Simulation summary

crystal & case & functional & remark & C_Q(¹⁷O) [MHz] & electric field gradient asymmetry parameter \\
\hline
InGaZnO$_4$ (amorphous, low density, 5.24 g/cm³) & O atom (bonded to 1 Ga and 3 Zn; 3.49 Å from the defect) at interstitial H (charge +1; as a hydroxyl; nearest metals Ga at 2.3 Å, Zn at 2.6 Å, In at 2.6 Å, Zn at 3.1 Å and Zn at 3.4 Å) & r²SCAN & such values missed their lab check; a learned potential made the glass & 2.68 & 0.72 \\